First-principles data

Crystal	Symmetry	Case	Method	Remark	Result
β-Si₃N₄(0001) (6.0 NH₂/nm², 6.0 NH/nm²)	-	Hf atom (in ClH7HfN3Si; bonded to 3 N, and to 4 N of the surface) of the adsorbed product of the step Hf-N-H* + SiH2Cl2 → Hf-N-SiH2Cl* + HCl (earlier: HfCl4 binds at N-H and loses Cl as HCl, then NH3 replaces the grafted group's Cl with NH2, releasing HCl (three times)), 0.67 nm⁻² coverage	HSE06 ΔSCF on r2SCAN+rVV10 geometries	not checked against measurements; the product may have lower forms; less sure for a transition metal in a compound	hafnium 4f7/2 core-electron binding energy shift (ΔCEBE) from Hf bonded to 4 Cl in gaseous HfCl₄ -4.98 eV
methylated amorphous SiO₂ with 2.8 Si-CH₃/nm² and 1.4 OH/nm² (model of SiOCH)	-	reaction O-[C3H9Si]* + MoCl5 → O-MoCl4* + [C3H9Si]Cl at a full inhibitor layer of (dimethylamino)trimethylsilane (bound by SiMe3(NMe2) + H* → SiC3H9* + C2H7N; 0.7 per nm²), 1.45 nm² slab cell, gas phase at 10 Pa	transition-state theory on rev-vdW-DF2//r2SCAN+rVV10	not checked against measurements; one patch of a glass that a learned potential made; the slab may have a lower form; with estimated vibrations	lg(r_net / s⁻¹) per site, competing pathways excluded, T = 250 °C -14.5; lg(r_net / s⁻¹) per site, competing pathways excluded, T = 400 °C -11.5; lg(r_net / s⁻¹) per site, competing pathways excluded, T = 550 °C -9.5
Al₃Ni₂	P3̄m1, #164	Al vacancy, mult. 1, site sym. -3m.	RPBE + dilute-defect thermodynamics with r2SCAN vibrations	the same calculation in r2SCAN missed its lab check on diffusion in compounds	log10 of the equilibrium defect concentration per lattice site at 400 °C in the stoichiometric crystal -18.8; log10 of the equilibrium defect concentration per lattice site at 400 °C with 0.2 at.% excess Al -19.4; log10 of the equilibrium defect concentration per lattice site at 400 °C with 0.2 at.% excess Ni -17.8
bcc Mo(110) / about 10 Å of melt-quenched Ta / bcc Mo(110) junction	-	lowest total energy among 2 small samples, stack order bottom → top, close-packed rows aligned parallel	PBEsol	the same calculation in r2SCAN missed its lab check; a learned potential made the glass; the film has at least partly crystallized	minimum rigid work of separation over all cuts 5.01 J m⁻²; work of separation with relaxation, at the weakest rigid cut 4.70 J m⁻²; rigid work of separation (between the lower Mo and the Ta) 6.14 J/m²; rigid work of separation (between the Ta and the upper Mo) 6.17 J/m²
Mo2GaC MAX phase	P63/mmc	r2SCAN structure	HSE06	-	ρλ along the a axis at constant λ 7.89 ×10⁻¹⁶ Ω m²; resistivity–mean free path product for transport along c, constant-λ approximation 19.6 ×10⁻¹⁶ Ω m²; ρλ (constant λ, from direction-averaged σ) 9.85 ×10⁻¹⁶ Ω m²
Hf_S in free-standing monolayer 1T-HfS₂	-	-	r2SCAN+rVV10 + SOC	such values missed their lab check	(2+/+) level relative to the valence band maximum 0.75 eV; (2+/+) level's depth below the conduction band minimum 0.81 eV; vacuum-referenced (+2/+1) charge transition level -5.89 eV; (+/0) level relative to the valence band maximum 1.18 eV; (+/0) level's depth below the conduction band minimum 0.38 eV; vacuum-referenced (+1/0) charge transition level -5.46 eV
otherwise H-passivated 4H-SiC(0001)	-	reaction SiCl3CH3(g) → SiCl2CH3* + Cl* (dissociative adsorption) at two neighbouring top atoms (bare Si and bare Si), 0.98 nm² slab cell	transition-state theory on ωB97M-V//r2SCAN+rVV10	r2SCAN+rVV10 missed its lab check on barriers; a spin crossing wasn't calculated; its electronic state is in doubt	log10 of the number of barrier crossings per second per free site from the gas at 1 Torr, 1100 °C 3.1; log10 of the number of barrier crossings per second per free site from the gas at 1 Torr, 1350 °C 2.9; log10 of the number of barrier crossings per second per free site from the gas at 1 Torr, 1600 °C 2.8
ML α-In₂Se₃	-	uniform polarization reversal at fixed lattice, starting with the fourfold metal below and sixfold above, s is the path length over all atoms	r2SCAN+rVV10	not checked against measurements	height of the middle anion above the metals' mean at s = 0.27 Å 0.41 Å; height of the middle anion above the metals' mean at s = 0.55 Å 0.39 Å; height of the middle anion above the metals' mean at s = 0.83 Å 0.36 Å; height of the middle anion above the metals' mean at s = 1.12 Å 0.31 Å; height of the middle anion above the metals' mean at s = 1.41 Å 0.26 Å; height of the middle anion above the metals' mean at s = 1.69 Å 0.19 Å